DFT results

Q: What does HSE06@PBE give for a free-standing 2D crystal of zirconium diselenide (ε_yy = +6%, other strain components zero, y in-plane and ⊥ shortest lattice vector)?
A: The calculated min. direct gap is 1.830 eV.